α-quartz SiO2(10-10) with 7.6 vicinal silanols per nm², band of the Si-O stretch of OH bonded to Si (the lower in wavenumber of 2 such; 5 modes per cell), 1.3 nm² cell by rev-vdW-DF2 (remark: not checked against measurements) => infrared band strength per cell for out-of-plane polarisation 19 km/mol